| compound | system | method | remark | thermochemical threshold energy at 0 K [eV] |
|---|---|---|---|---|
| the gas-phase ion-pair formation e⁻ + AlCl(NH2)2 → AlCl(NH2)⁺ + NH2⁻ + e⁻ | - | r2SCAN-D4//ωB97X-D3(BJ) | not checked against measurements | 11.21 |
| gas-phase dissociative ionization e⁻ + GaBr3(thf) → GaBr2(thf)⁺ + Br + 2 e⁻ | thf: tetrahydrofuran | B2GP-PLYP-D3(BJ)//ωB97X-D3(BJ) | not checked against measurements | 10.00 |
| I⁻ + SnH₂I⁺ ion-pair channel of gas-phase SnH₂I₂ under electron impact | - | r2SCAN-D4//ωB97X-D3(BJ) | not checked against measurements | 7.22 |
| the gas-phase dissociative electron attachment e⁻ + TaO(OMe)2 → TaO(OMe) + OCH3⁻ | - | PBE0-D3(BJ)//ωB97X-D3(BJ) | not checked against measurements | 3.55 |
| gas-phase dissociative electron attachment e⁻ + SMe → H2CS + H⁻ | parent molecule: methanethiyl radical | ωB97M-V//ωB97X-D3(BJ) | not checked against measurements | 1.47 |
| gas-phase dissociative ionization e⁻ + HtBu-amd → (CH3)2CNHC(CH3)NC(CH3)3 + CH3⁺ + 2 e⁻ | parent molecule: N,N'-di-tert-butylacetamidine | B2GP-PLYP-D3(BJ)//ωB97X-D3(BJ) | this method's mean absolute error is over its lab check's limit | 13.20 |
| gas-phase dissociative electron attachment e⁻ + La(tBu)Cl2 → La(tBu)Cl⁻ (rearranged) + Cl | - | ωB97M-V//ωB97X-D3(BJ) | not checked against measurements | 4.56 |
| gas-phase dissociative ionization e⁻ + GeMe3(iPr) → GeMe3 + iPr⁺ + 2 e⁻ | - | r2SCAN-D4//ωB97X-D3(BJ) | not checked against measurements | 10.24 |
| gas-phase dissociative ionization e⁻ + Hf(OEt) → Hf⁺ + OEt + 2 e⁻ | - | r2SCAN-D4//ωB97X-D3(BJ) | not checked against measurements; an atom's spin-orbit lowering may be too small; a structure keeps a stray imaginary mode | 11.65 |
| gas-phase dissociative electron attachment e⁻ + Al(iBu)Cl2 → AlCl2 + iBu⁻ | - | ωB97M-V//ωB97X-D3(BJ) | not checked against measurements | 3.45 |
| gas-phase dissociative ionization e⁻ + c-C4H6F2 → C4H6F (SMILES F[C]1CCC1) + F⁺ + 2 e⁻ | parent molecule: 1,1-difluorocyclobutane | ωB97M-V//ωB97X-D3(BJ) | - | 22.70 |
| the gas-phase dissociative electron attachment e⁻ + TaCl2Br → TaCl2⁻ + Br | - | r2SCAN-D4//ωB97X-D3(BJ) | not checked against measurements; a ground state's spin is unsure | 2.96 |
| dissociative electron attachment to gas-phase IrF₄ yielding IrF₃⁻ + F | - | ωB97M-V//ωB97X-D3(BJ) | not checked against measurements; a ground state's spin is unsure | 0.82 |
| the gas-phase dissociative ionization e⁻ + H2NCH2CH2NH2 → NH2CH2CH2 + NH2⁺ + 2 e⁻ | parent molecule: ethylenediamine | B2GP-PLYP-D3(BJ)//ωB97X-D3(BJ) | this method's mean absolute error is over its lab check's limit | 14.64 |
| gas-phase ion-pair formation e⁻ + Ta(NtBu)H3 → TaH3⁻ + NtBu⁺ (rearranged) + e⁻ | - | PBE0-D3(BJ)//ωB97X-D3(BJ) | not checked against measurements | 11.46 |
| OH⁺ + HCO + 2e⁻ fragmentation channel of gas-phase HCOOH under electron impact | parent molecule: formic acid | r2SCAN-D4//ωB97X-D3(BJ) | - | 17.54 |